Computed values

With r²SCAN+rVV10, we obtain for Ag(111) + 13.9 N/nm² (adsorbed on the bare surface) (0.86 nm² cell) (remark: a rebuilt layer, which a real surface needn't reach; the slab may be too thin; this method missed its lab check on level shifts) a work function (WF) of 5.99 eV and a ΔΦ relative to the unmodified surface of 1.48 eV.
Calculations on a free-standing (001) nanofilm (thickness 1.05 nm) of dinickel silicide (Ni2Si) [Pnma, #62] (18 atomic layers, both faces Ni-terminated and cut 0.64 Å above the next Si layer) with PBEsol on rescaled r²SCAN geometries (remark: this method missed its lab check on elements' work functions) yield a WF of 4.74 eV.